Simulation summary

In5CoGd [P4/mmm] was studied in LDA+U, where its density of states N(E) averaged over approximately EF ± 0.2 eV equals 0.347 states/eV per atom, its spin polarization around the Fermi energy equals -1.51 % and its maximum spin magnetic moment on a single atom equals 6.939 Bohr magnetons.
FePt2Pd6 [C2/m] (+1.5% shear strain between [001] and [010]) was studied in vdW-DF2, where its density of states N(E) averaged over approximately EF ± 0.2 eV equals 1.084 states/eV per atom, its spin polarization around the Fermi energy equals -11.76 % and its maximum spin magnetic moment on a single atom equals 3.150 Bohr magnetons.
PbSiGe2 [Amm2] was studied in MS1, where its density of states N(E) averaged over approximately EF ± 0.2 eV equals 0.051 states/eV per atom.
Rh2FeHf3 [P4/mmm] (under biaxial strain of +2.4% in the (001) plane) was studied in DFT-HSE06, where its density of states N(E) averaged over approximately EF ± 0.2 eV equals 0.378 states/eV per atom, its spin polarization around the Fermi energy equals 24.15 % and its maximum spin magnetic moment on a single atom equals 2.063 Bohr magnetons.
ZrSc4N5 [I4/m] (keeping the Y4ZrN5 lattice) was studied in DFT-PBEsol, where its density of states N(E) averaged over approximately EF ± 0.2 eV equals 0.177 states/eV per atom, its G_Hill equals 88.71 GPa, its Hill-averaged Young's modulus equals 197.2 GPa, its elastic stiffness constant C11 equals 175.2 GPa, its elastic stiffness constant C12 equals 20.64 GPa and its elastic stiffness constant C13 equals 54.88 GPa.
VNi4Si3 [Cmm2] was studied in DFT-PBEsol, where its density of states N(E) averaged over approximately EF ± 0.2 eV equals 0.733 states/eV per atom.
Within vdW-DF2, GaLiPdPt [P4mm] is found to have a density of states N(E) averaged over approximately EF ± 0.2 eV of 0.328 states/eV per atom and an average Fermi velocity of 6.210 10⁵ m/s.
Pd2NiLa3Mg3 [P-62m] (under biaxial strain of +1% in the (10-10) plane) was studied in DFT-HSE06, where its density of states N(E) averaged over approximately EF ± 0.2 eV equals 0.612 states/eV per atom, its energy difference ΔE with respect to the unstrained lattice equals 0.917 meV/atom and its mean in-plane normal stress in the tension-positive convention equals 0.615 GPa.
Within DFT-HSE06, TaMoCo3Al3 [Pmm2] is found to have a density of states N(E) averaged over approximately EF ± 0.2 eV of 0.304 states/eV per atom, a spin polarization around the Fermi energy of 19.17 % and a maximum spin magnetic moment on a single atom of 2.003 Bohr magnetons.
Within DFT (LDA), Cu2Te [Cmcm] (under biaxial strain of +1% in the (010) plane) is found to have a density of states N(E) averaged over approximately EF ± 0.2 eV of 0.417 states/eV per atom.
B4PNSb2 [Pmm2] was studied in AM05, where its density of states N(E) averaged over approximately EF ± 0.2 eV equals 0.076 states/eV per atom.
Within DFT (LDA), Ti3SiB [Cmcm] is found to have a density of states N(E) averaged over approximately EF ± 0.2 eV of 0.707 states/eV per atom.
Within optB86b-vdW, Cu5Ga [Cmmm] is found to have a density of states N(E) averaged over approximately EF ± 0.2 eV of 0.313 states/eV per atom.
Ni3PtBa2 [R-3m] (+1% uniaxial deformation along [0001]) was studied in BEEF-vdW, where its density of states N(E) averaged over approximately EF ± 0.2 eV equals 0.467 states/eV per atom.
C40 VSi2 [P6222] (+1% biaxial strain in the (11-20) plane) was studied in DFT-r2SCAN, where its density of states N(E) averaged over approximately EF ± 0.2 eV equals 0.559 states/eV per atom and its mean in-plane normal stress in the tension-positive convention equals 4.685 GPa.
TaScMg [I4mm] (keeping the MgScZr lattice) was studied in WC, where its density of states N(E) averaged over approximately EF ± 0.2 eV equals 0.992 states/eV per atom and its average Fermi velocity equals 2.766 10⁵ m/s.
GaHgLa [P63/mmc] was studied in r2SCAN+D3(BJ), where its density of states N(E) averaged over approximately EF ± 0.2 eV equals 0.622 states/eV per atom.
Within DFT-r2SCAN, Cu5Zn2Ni [Pmmm] is found to have a density of states N(E) averaged over approximately EF ± 0.2 eV of 0.349 states/eV per atom.
PdPtSi2 [P4mm] (+1% uniaxial strain along [100]) was studied in AM05, where its density of states N(E) averaged over approximately EF ± 0.2 eV equals 0.192 states/eV per atom, its average Fermi velocity equals 7.238 10⁵ m/s, its energy difference ΔE with respect to the unstrained lattice equals 0.450 meV/atom and its uniaxial normal stress (compression negative) equals 1.019 GPa.
NiPdMn [C2/m] was studied in DFT-PBEsol, where its density of states N(E) averaged over approximately EF ± 0.2 eV equals 0.897 states/eV per atom, its spin polarization around the Fermi energy equals -3.36 % and its maximum spin magnetic moment on a single atom equals 3.484 Bohr magnetons.
In2Ni3PtZr2 [P-4m2] was studied in DFT-HSE06, where its density of states N(E) averaged over approximately EF ± 0.2 eV equals 0.537 states/eV per atom.
WTiAs [P-62m] was studied in MS-B86bl, where its density of states N(E) averaged over approximately EF ± 0.2 eV equals 0.371 states/eV per atom.
Within DFT-PBEsol, Mn3AsCl2Br [Pm] is found to have a density of states N(E) averaged over approximately EF ± 0.2 eV of 0.670 states/eV per atom, a spin polarization around the Fermi energy of -88.67 % and a maximum spin magnetic moment on a single atom of 4.294 Bohr magnetons.
Within DFT-PBEsol, CoPdSr2Si2 [P-4m2] is found to have a density of states N(E) averaged over approximately EF ± 0.2 eV of 0.640 states/eV per atom, a spin polarization around the Fermi energy of 17.75 %, a G_Hill of 22.06 GPa, a Hill-averaged Young's modulus of 51.83 GPa, an elastic stiffness constant C11 of 75.07 GPa and an elastic stiffness constant C12 of -0.51 GPa.